## monoclinic zirconia (P21/c), substitutional Ge on the Zr site paired with substitutional Cl on the O site (Ge_Zr–Cl_O), charge 0, spin 1/2, on the O site with 3 Zr at a mean 2.09 Å, about C1 symmetry, nucleus: Cl with 1 Ge at 2.43 Å, 2 Zr at 2.44 to 2.53 Å and 2 O at 2.71 to 2.72 Å, part of the defect, 2.43 Å from the atom with the most spin
HSE results
remark: this charge is never the stable one; the isotropic part lacks core polarization; in a test radical the isotropic part was over 25% off the all-electron value
principal ³⁵Cl hyperfine value (smallest in size): 82.7 MHz
principal ³⁵Cl hyperfine value (middle in size): 83.3 MHz
principal ³⁵Cl hyperfine value (largest in size): 122 MHz